Calculated properties

[hybrid DFT (HSE06)] wz-Ga0.75Sc0.25N with a cation-site Gd concentration of 2.08%, no applied stress, one SQS realization with cell contents Ga35Sc12GdN48 (remark: not checked against measurements): lattice constant a = 3.286 Å, lattice constant c = 5.214 Å